crystal, symmetry, case, experiment, theory, result
AlGaIn2O6, No. 146, "substitutional lead on the indium site (Pb_{In}) (site 2 of 2), sublattice concentration 1/8", -, DFT (PBEsol), lattice constant a 5.200 Å; lattice constant c 14.13 Å; mean distance from the doped site to its 6 nearest neighbours 2.332 Å; change in volume per atom 1.462 %
CuAu-ordered InGaSb2, P-4m2, "Zn substituting for Ga, 1 in 8", -, DFT (PBE), lattice constant a 4.520 Å; lattice constant c 6.482 Å; mean distance from the doped site to its 4 nearest neighbours 2.684 Å; change in volume per atom -0.405 %
Si5Ge3Sn2, No. 160, "substitutional arsenic on the germanium site (As_{Ge}) (next to 1 Si and 3 Sn), x_As = 11.1%", -, DFT (PBE), lattice constant a 4.094 Å; lattice constant c 50.20 Å; mean distance from the doped site to its 4 nearest neighbours 2.594 Å; change in volume per atom 0.219 %
wadsleyite (Mg2SiO4), Imma, "Al substituting for Mg (site 1 of 3), 1 in 8", -, DFT (PBEsol), lattice constant a 5.749 Å; lattice constant b 11.33 Å; lattice constant c 8.192 Å; mean distance from the doped site to its 6 nearest neighbours 1.930 Å; change in volume per atom -1.465 %
InSrAs, No. 156, "substitutional sodium on the strontium site (Na_{Sr}), x_Na = 11.1%", -, DFT (PBEsol), lattice constant a 4.260 Å; lattice constant c 5.489 Å; mean distance from the doped site to its 3 nearest neighbours 3.058 Å; change in volume per atom -1.149 %
Hf2Si, I4/mcm, -, "a = 6.48, c = 5.21 Å (tetragonal)", DFT-LDA, lattice constant a 6.454 Å; lattice constant c 5.105 Å
Si3Ge3N8, No. 6, -, -, DFT (PBE), lattice constant a 7.866 Å; lattice constant b 3.014 Å; lattice constant c 7.896 Å
Na3As-type Na3P, -, "substitutional tellurium on the phosphorus site (Te_{P}), sublattice concentration 1/6", -, r2SCAN meta-GGA, lattice constant a 5.000 Å; lattice constant c 9.024 Å; mean distance from the doped site to its 11 nearest neighbours 3.240 Å; change in volume per atom 6.250 %
BiSbSeTe2, C2/m, -, -, PBE+D3(BJ), lattice constant a 19.84 Å; lattice constant b 4.242 Å; lattice constant c 7.357 Å; density 7.187 g/cm³; mean distance to the nearest neighbour 2.996 Å; β of the conventional cell 97.08 °
ZrHfS4, No. 164, -, -, PBE+D3(BJ), lattice constant a 3.625 Å; lattice constant c 11.48 Å; density 5.060 g/cm³; mean distance to the nearest neighbour 2.549 Å; mean distance from Zr to its 6 nearest neighbours 2.554 Å
Ge4Si, No. 119, "substitutional bismuth on the silicon site (Bi_{Si}), sublattice concentration 1/6", -, r2SCAN meta-GGA, lattice constant a 4.021 Å; lattice constant c 28.34 Å; mean distance from the doped site to its 4 nearest neighbours 2.722 Å; change in volume per atom 3.161 %
FeB-type ThSi, -, "substitutional lanthanum on the thorium site (La_{Th}), sublattice concentration 1/16", -, r2SCAN meta-GGA, lattice constant a 8.013 Å; lattice constant b 4.118 Å; lattice constant c 5.931 Å; mean distance from the doped site to its 7 nearest neighbours 3.153 Å; change in volume per atom 0.291 %
Mo3WSe8, No. 25, -, -, rev-vdW-DF2, lattice constant a 3.303 Å; lattice constant b 13.04 Å; lattice constant c 5.721 Å; density 7.438 g/cm³; mean distance to the nearest neighbour 2.541 Å; mean distance from Mo to its 6 nearest neighbours 2.541 Å
Ga3In2AsN4, No. 1, "substitutional tin on the gallium site (Sn_{Ga}) (site 1 of 3), sublattice concentration 1/9", -, DFT (PBEsol), lattice constant a 4.992 Å; lattice constant b 5.983 Å; lattice constant c 6.059 Å; mean distance from the doped site to its 3 nearest neighbours 2.133 Å; change in volume per atom 2.566 %
Al2PBr, -, ultrathin sheet, -, DFT (PBEsol), lattice constant a 3.504 Å; lattice constant b 4.954 Å; mean distance to the nearest neighbour 2.465 Å; height between the outermost atoms 8.745 Å; mean distance from Al to its 4 nearest neighbours 2.487 Å
Sc2PCl3, P4/mmm, "Hf substituting for Sc, 1 in 8", -, DFT (PBEsol), lattice constant a 5.142 Å; lattice constant c 4.957 Å; mean distance from the doped site to its 6 nearest neighbours 2.513 Å; change in volume per atom -0.152 %